tetragonal In3MgBa (space group I-4m2), +0.75% [100] uniaxial strain | r2SCAN | cell parameter along the c axis: 12.57 angstrom | theoretical density: 5.681 g/cm3 | nearest-neighbor distance averaged over all atoms: 3.076 angstrom | shortest In–X distance (X in the first shell): 2.872 angstrom | maximum distance from In to its first-shell neighbors: 2.973 angstrom
trigonal Al2In4PAs5 (space group P3m1) | PBEsol | C13: 33.25 GPa | C33: 126.4 GPa | C44: 24.52 GPa | ν_H: 0.291 | estimated Vickers hardness (empirical correlation): 4.564 GPa | isotropic aggregate V_P: 4.572 km s⁻¹
cubic Co2ZrEr (space group Fm-3m) | r²SCAN-L | calculated energy gap: 0.0 eV
Hf4PbC2As (space group P-6m2) | WC (remark: doubtful: it includes the strain energy of another functional's geometry) | heat of formation: -0.9 eV per atom